According to ωB97M-V//r2SCAN+rVV10, the reaction O-[C6H12BO2]* + MoO2Cl2 → O-MoOCl2(O[C6H12BO2])* at a full inhibitor layer of pinacolborane (bound by HBpin + H* → BC6H12O2* + H2; 2.8 per nm²) on OH-terminated amorphous SiO2 (4.1 OH nm⁻²) (1.45 nm² supercell) (remark: not checked against measurements; an unconfirmed saddle; one patch of a glass that a learned potential made; the reference layer relaxed to a lower form; the slab has a lower form) has a transition-state energy relative to the separated reactants of 0.61 eV and a surface reaction barrier starting from the adsorbed state of 1.13 eV.
According to r2SCAN on r2SCAN+rVV10 geometries, the reaction Si-CH3 + NH3 → Si-NH2 + CH4 of one molecule with one Si-CH3 bond in OSG (SiCOH) with two methyl groups per three Si atoms (modeled as Si27C18O45H54) (attack on Si bonded to 3 O and 1 C, cleaving one typical 1.84 Å bond to C that carries 3 H and 1 Si, at 109°, 110° and 113° to that bond) (remark: barely checked against measurements; the glass is a bond-switching model; probably about 0.2 eV too low, to judge by coupled cluster on molecules) has an energy of the activated complex relative to the free gas and the bare glass of 2.46 eV and an activation energy relative to the molecule's lowest-energy state next to the bond of 2.56 eV.
At the rev-vdW-DF2//r2SCAN+rVV10 level, the reaction HfCp(NMe2)3 → C11H22HfN3* + H* (by C-H scission; HfCp(NMe2)3 = (cyclopentadienyl)tris(dimethylamido)hafnium) at a full inhibitor layer of diethyl sulfide (bound by Et2S → C2H5S* + C2H5*; 2.7 per nm²), less one molecule per cell, on bare W(110) (1.48 nm² cell) (remark: not checked against measurements; an unconfirmed saddle; the inhibitors move aside, over an unknown barrier) shows a transition-state energy relative to the separated reactants of -0.61 eV, a surface reaction barrier starting from the adsorbed state of 0.31 eV and a shift of the transition-state energy by the inhibitor, inhibited less uninhibited surface, each at its best site of 2.05 eV.
According to r2SCAN+rVV10, the reaction Ru(tmm)(CO)3 → Ru(tmm)(CO)2* + CO* (Ru(tmm)(CO)3 = tricarbonyl(trimethylenemethane)ruthenium) at a full inhibitor layer of N,N-dimethylaniline (bound by PhNMe2 → C8H10N* + ½ H2; 1.9 per nm²), less one molecule per cell, on clean Ru(0001) (1.57 nm² supercell) (remark: not checked against measurements) has a transition-state energy relative to the separated reactants of -4.26 eV, a shift of the transition-state energy by the inhibitor, inhibited less uninhibited surface, each at its best site of -0.32 eV and a reaction energy with the products still adsorbed, referenced to the separated reactants of -4.43 eV.
At the rev-vdW-DF2//r2SCAN+rVV10 level, the reaction Mo(CO)6 → Mo(CO)5* + CO at a full inhibitor layer of hexanethiol (bound by HexSH + OH* → C6H13S* + H2O; 4.5 per nm²) on OH-terminated amorphous Al2O3 (7.2 OH nm⁻²) (1.11 nm² supercell) (remark: not checked against measurements; from a constrained structure, not a true saddle; one patch of a glass that a learned potential made; the slab has a lower form) shows a transition-state energy relative to the separated reactants of 4.82 eV and a surface reaction barrier starting from the adsorbed state of 5.19 eV.
According to optB88-vdW//r2SCAN+rVV10, the reaction [CH3O3S]* + Hf(NMe2)4 → NMe2* + [CH3O3S]Hf(NMe2)3* (Hf(NMe2)4 = tetrakis(dimethylamido)hafnium) at a full inhibitor layer of methanesulfonic acid (bound by MeSO3H + OH* → CH3SO3* + H2O; 4.2 per nm²) on OH-terminated amorphous HfO2 (6.7 OH nm⁻²) (1.19 nm² supercell) (remark: not checked against measurements; from a constrained structure, not a true saddle; one patch of a glass that a learned potential made; the constraint may raise the top) has a transition-state energy relative to the separated reactants of 0.83 eV and a surface reaction barrier starting from the adsorbed state of 1.89 eV.
According to r2SCAN+rVV10, the reaction O-H* + MoO2Cl2 → O-MoO2Cl* + HCl at a full inhibitor layer of trimethoxy(propyl)silane (bound by Si(nPr)(OMe)3 + H* → SiC5H13O2* + CH4O; 1.6 per nm²) on OH-terminated amorphous Ta2O5 (4.7 OH nm⁻²) (1.27 nm² supercell) (remark: not checked against measurements; one patch of a glass that a learned potential made; the slab has a lower form) has a transition-state energy relative to the separated reactants of -0.32 eV, a surface reaction barrier starting from the adsorbed state of 0.66 eV, a shift of the transition-state energy by the inhibitor, inhibited less uninhibited surface, each at its best site of 0.93 eV, a reaction energy with the products still adsorbed, referenced to the separated reactants of -0.74 eV and a ΔE_rxn (separated reactants → separated products) of -0.26 eV.
According to r2SCAN+rVV10, the reaction [C2H3O2]* + Hf(MeCp)2Me2 → Me* + [C2H3O2]Hf(MeCp)2Me (Hf(MeCp)2Me2 = dimethylbis(methylcyclopentadienyl)hafnium) at a full inhibitor layer of acetic acid (bound by AcOH + NH2* → C2H3O2* + NH3; 4.3 per nm²), less one molecule per cell, on amorphous Si3N4 with 4.3×10¹⁴ cm⁻² NH2 and 4.3×10¹⁴ cm⁻² NH (1.16 nm² supercell) (remark: not checked against measurements; from a constrained structure, not a true saddle; its edge-sharing tetrahedra may be unusually reactive; one patch of a glass that a learned potential made; the slab has a lower form) has a transition-state energy relative to the separated reactants of 0.77 eV.